Simulation summary

When monoclinic MnPS₃ (C2/m, #12) (biaxial ε∥ = +3%, (001) plane) is calculated with rev-vdW-DF2, the longest S–X distance (X = first-shell neighbor) is 2.060 Å and the out-of-plane strain normal to (001) is -1.195 %.

We ran DFT (r2SCAN) on monoclinic Mo₂S₈SnTi (C2/m, #12) (biaxial ε∥ = +0.8%, (001) plane) and found that its longest S–X distance (X = first-shell neighbor) is 2.614 Å and its out-of-plane strain normal to (001) is -0.333 %.

We ran DFT (LDA) on orthorhombic Ga₂S₃ (Imm2, #44) (at a pressure of 2 GPa) and found that its longest S–X distance (X = first-shell neighbor) is 2.292 Å and its volume strain εV is -4.163 %.

When monoclinic S₅Se₃Sn₄ (Cm, #8) (biaxial ε∥ = -4.5%, (100) plane) is calculated with DFT (PBEsol), the longest S–X distance (X = first-shell neighbor) is 2.619 Å and the out-of-plane strain normal to (100) is 3.725 %.

We ran PBE+D3(BJ) on orthorhombic Mo₂S₈VW (Pmm2, #25) (biaxial ε∥ = -2.25%, (100) plane) and found that its longest S–X distance (X = first-shell neighbor) is 2.402 Å and its out-of-plane strain normal to (100) is 0.704 %.

When monoclinic S₅TaV (Pm, #6) (at a pressure of 10 GPa) is calculated with DFT (LDA), the longest S–X distance (X = first-shell neighbor) is 2.404 Å and the volume strain εV is -20.11 %.

We ran rVV10 on monoclinic NiS₃Sb (C2/m, #12) (at a pressure of 3 GPa) and found that its longest S–X distance (X = first-shell neighbor) is 2.557 Å and its volume strain εV is -4.366 %.

When monoclinic Cd₂S₃Zn (C2, #5) (biaxial ε∥ = +1%, (001) plane) is calculated with DFT (PBEsol), the longest S–X distance (X = first-shell neighbor) is 2.530 Å and the out-of-plane strain normal to (001) is -1.200 %.